DFT results

## La5Si3N9 (Cmce)
DFT-r2SCAN results
b-axis electron effective mass: 0.97 m0
m_e*[001]: 2.5 m0
electron effective mass along a: 5.2 m0

## BaRh2IrGa4 (R-3m)
DFT-r2SCAN results
principal EFG component V_zz at the Ba site: -5.83 ×10²¹ V/m²
asymmetry parameter of the electric field gradient at Ba: 0.00
abs(C_Q) for Ba: 33.3 MHz
highest Ba NQR frequency: 16.6 MHz
principal EFG component V_zz at the Rh site: -1.27 ×10²¹ V/m²
asymmetry parameter of the electric field gradient at Rh: 0.00

## Mg3Ag2Ga2 (Immm)
DFT-r2SCAN results
DOS(E_F): 0.28 per eV per atom

## Ba2Zn3GaGe4 (P-4m2)
DFT-r2SCAN results
remark: metallic, and in good metals electrons carry most of the heat
Pugh's ratio B/G: 1.59
longitudinal sound velocity v_L: 4.17 km/s
transverse acoustic velocity: 2.44 km/s
average sound speed v_avg: 2.70 km/s
T_D: 288 K
minimum lattice thermal conductivity κ_min: 0.64 W/(m K)